YNbCS in R3m, at 3 GPa
functional: DFT-r2SCAN
volume change: -1.891 %

ScGe₂SbTe₅ in P3m1, at 2 GPa
functional: rev-vdW-DF2
volume change: -4.128 %

AlMgNi₆C₂ in P4/mmm, at 15 GPa
functional: DFT-PBE
volume change: -6.595 %

SnZrPb₂O₆ in R3m, at 5 GPa
functional: DFT (LDA)
volume change: -3.125 %